Simulation summary

| compound | symmetry | case | method | remark | result | experiment |
|---|---|---|---|---|---|---|
| Ga2Ge2O7 | C2/c | (001) surface, 4.6 Å film | SCAN | - | valence band maximum below the vacuum level 7.25 eV | - |
| chalcopyrite As2MgSi(110) surface | - | thickness t = 4.2 Å | PBEsol+D3(BJ) | - | valence band maximum below the vacuum level 5.38 eV | - |
| rhombohedral ordered Ge0.125Si0.875 | R3m, No. 160 | biaxial ε∥ = +1% in (0001) ∥ {111}_cubic | GFN1-xTB (tight binding) | - | computed largest energy gap near the Fermi level 0.244 eV; computed HOMO-LUMO energy gap ΔEHL 0.244 eV | - |
| MgCdZnO3 | Imm2 | - | GGA-PBEsol | - | ΘD (elastic) 340.2 K; directionally averaged hole effective mass (harmonic mean) 0.536 m_0 | - |
| wurtzite CdSe(10-10) surface | - | thickness t = 11.2 Å | GGA-PBEsol | - | valence band maximum below the vacuum level 5.69 eV | CdSe (P63mc): ionisation energy = 6.65 eV |
| orthorhombic Cd8SSeTe6 | Pmm2, No. 25 | - | MACE-MPA-0+D3(BJ) (machine-learned potential) | - | ΔHf -0.41 eV/atom | - |
| orthorhombic B2NP | Pmc2_1, No. 26 | - | GGA-PBEsol | - | ΔE_mix vs. P63mc BN and P63mc BP 438.4 meV/atom | - |
| spinel CdIn2O4 | Fd-3m | - | PBE+D3(BJ) | - | computed largest energy gap near the Fermi level 0.888 eV; computed HOMO-LUMO energy gap ΔEHL 0.888 eV | - |
| rhombohedral BiSbSe2Te | R-3m, No. 166 | - | PBE+D3(BJ) | - | ΔHf -0.25 eV/atom | - |
| CdMgTe2 | P-4m2 | - | GGA-PBEsol | - | directionally averaged hole effective mass (harmonic mean) 0.279 m_0 | - |
| In2Ga2PAs2Sb | Pmm2 | - | LDA | - | computed electronic band gap 0.00 eV | - |
| tetragonal Al2As3Ga(100) surface | I-4m2, No. 119 | thickness t = 6.0 Å | GGA-PBE | - | valence band maximum below the vacuum level 5.22 eV | - |
| tetragonal LaNaO12Sr2Ti4 | P-42m, No. 111 | neutral sodium-on-titanium antisite, 40 atoms per supercell | PBEsol+U | - | net spin magnetization integrated over the cell 2.975 μB; highest spin magnetic moment among all atomic sites 0.298 μB | - |
| tetragonal AgCuTi2(110) surface | P4mm, No. 99 | thickness t = 8.9 Å | GGA-PBE | doubtful: it includes the strain energy of another functional's geometry | surface energy γ 1.67 J/m2 | - |
| NaScSTe | R3m | - | MS2 | doubtful: it includes the strain energy of another functional's geometry | ΔHf -1.55 eV/atom | - |
| tetragonal AgAlMn2 | P4/mmm, No. 123 | copper replacing manganese, with 12.5% copper | LDA | not the ground state | density of states N(E) averaged over approximately EF ± 0.4 eV 0.790 states/eV per atom; degree of spin polarisation around EF -25.10 %; net spin magnetization integrated over the cell 18.36 μB; highest spin magnetic moment among all atomic sites 2.735 μB | - |
| Cd4S2TeSe | Pm | - | r²SCAN | doubtful | directionally averaged hole effective mass (harmonic mean) 0.535 m_0 | - |
| monoclinic Al2Ga2GeO8 | C2/m, No. 12 | neutral oxygen monovacancy (next to 1 Al and 2 Ga), 39-atom simulation cell, with respect to the elemental phases | WC | doubtful: it includes the strain energy of another functional's geometry | defect formation enthalpy ΔHf 3.83 eV | - |
| Y2O3 | P21/m | - | r²SCAN | - | mean nearest-neighbour (NN) distance of yttrium for a coordination number of 6 2.324 Å | - |
| monoclinic AsGa4In2P5 | Cm, No. 8 | - | r²SCAN | - | crystal density 4.566 g/cm^3; mean nearest-neighbour distance 2.394 Å; lattice constant a 20.66 Å; lattice parameter b 3.980 Å; cell parameter along the c axis 6.917 Å; β (conventional cell) 109.2 degrees | - |
| monoclinic CaCl4Mg | P2/m, No. 10 | - | LDA | - | computed Eg^dir 4.611 eV | - |
| monoclinic ordered CdSe0.5S0.5 | Cm, No. 8 | - | PET-OMAD-S (machine-learned potential) | - | ΘD (elastic) 193.8 K | - |
| trigonal F3Lu(11-20) surface | P-3m1, No. 164 | thickness t = 5.8 Å | WC | - | computed Eg^dir 6.459 eV | - |
| FeB-type TiSi | Pnma | (100) surface, 13.1 Å film | GGA-PBE | - | WF 2.94 eV | - |